compound; space group; system; theory; remark; energy of substitution [eV]
wakefieldite (O4VY); -; Cr_V, 1-in-8 replacement; BEEF-vdW; doubtful: it includes the strain energy of another functional's geometry; 2.57
tetragonal Ba3NiO5; I4/mcm; F_O (next to 6 Ba), 1-in-20 replacement; HSE06; doubtful: it includes the strain energy of another functional's geometry; -3.97
Ge3Si5; P-4m2; Sn substituting for Si (next to 2 Ge and 2 Si), 1 in 20; PET-OMat-S (machine-learned potential); -; 0.43
Ruddlesden-Popper Ba2O4Zr; -; Ta_Ba, 1-in-10 replacement; r2SCAN; -; 6.34
tetragonal Al2Ru; I4/mmm; Mn_Al, 1-in-32 replacement; PBEsol; -; 1.57
delta-NW; -; Cd_W, 1-in-18 replacement; PBEsol; -; 1.09
tetragonal AlGaNP; P-4m2; Pb_Al, 1-in-8 replacement; HSE06; -; 3.63
cubic Ba2O6SnZr; Fm-3m; Ga_Sn, 1-in-4 replacement; r2SCAN; -; 2.02
tetragonal PdTa; P4/nmm; Ti_Pd, 1-in-16 replacement; SG4; -; 1.31
tetragonal CdIn2O4; I4_1/amd; Ta_In, 1-in-8 replacement; r2SCAN; doubtful; -1.72
rhombohedral BaCu2Si; R-3m; Li_Cu, 1-in-16 replacement; PBEsol; -; 0.03
orthorhombic Ga4InLa2Pd3; C222; Si_Ga (site 1 of 3), 1-in-12 replacement; r2SCAN; doubtful: it includes the strain energy of another functional's geometry; -0.10
tetragonal ordered Mg0.25Hg0.25Zn0.5Se; I-42m; Bi_Se, 1-in-16 replacement; N12; doubtful: it includes the strain energy of another functional's geometry; 2.56
thortveitite-type In2O7Si2; -; Pb_In, 1-in-6 replacement; vdW-DF2; doubtful: it includes the strain energy of another functional's geometry; 1.83
tetragonal OTeZr; P4/nmm; Sb_Te, 1-in-8 replacement; HSE06+D3(BJ); doubtful: it includes the strain energy of another functional's geometry; 1.68
monoclinic BaO6W2; C2/m; K_Ba, 1-in-4 replacement; HSE06; doubtful: it includes the strain energy of another functional's geometry; 3.76
monoclinic As6Bi2Sn3; Cm; In_Sn (site 1 of 3), 1-in-9 replacement; MS-PBEl; doubtful: it includes the strain energy of another functional's geometry; -0.01
orthorhombic AlCY; Cmcm; Ge_Al, 1-in-12 replacement; PBEsol; doubtful; 0.52
triclinic Pb7S2Se3Te2; P-1; Cl_Se (site 1 of 2), 1-in-6 replacement; PBEsol; -; -0.28
rhombohedral CuGaSr2; R3m; Na_Sr (site 1 of 2), 1-in-14 replacement; r²SCAN+D3(BJ)-ATM; doubtful: it includes the strain energy of another functional's geometry; 0.78
monoclinic Al4As4In3Sb3; Cm; Mg_Al (site 4 of 4), 1-in-12 replacement; PBEsol; -; 0.21
triclinic La3O3Sn; P-1; S_O (site 3 of 3), 1-in-12 replacement; SevenNet-l3i5 (machine-learned potential); -; 2.68
tetragonal GeRh2SiSr; I4mm; Pb_Ge, 1-in-5 replacement; r²SCAN+SOC; -; 1.23
cubic Y2O3; Ia-3; Nb substituting for Y (site 1 of 2), 1 in 16; MACE-MPA-0 (machine-learned potential); -; 3.26
tetragonal PbTe3; P4/nmm; P_Te (next to 6 Te), 1-in-24 replacement; r2SCAN; -; 0.90
cubic OScZr3; Pm-3m; Ti_Sc, 1-in-8 replacement; r²SCAN+SOC; -; -0.06
monoclinic Si5Sn2; C2/m; Bi_Si (site 2 of 5), 1-in-30 replacement; r²SCAN+rVV10; -; 0.73
monoclinic ordered Mg0.4Zn0.6Se0.4Te0.6; Cm; Cu_Zn (site 1 of 3), 1-in-9 replacement; PBEsol+D3; doubtful: it includes the strain energy of another functional's geometry; 1.24
monoclinic Cd2MgSe3; Cm; P_Se (site 2 of 6), 1-in-12 replacement; mBEEF; doubtful: it includes the strain energy of another functional's geometry; 2.45
rhombohedral Sb2Se2Te; R-3m; S_Se, 1-in-14 replacement; rVV10; -; -0.08
double perovskite AlO6Sr2Ta; Fm-3m; Se_Ta, 1-in-4 replacement; HSE06; doubtful: it includes the strain energy of another functional's geometry; 10.66
KLaO2; P63/mmc; Au substituting for K, 1 in 8; PBEsol; -; 2.73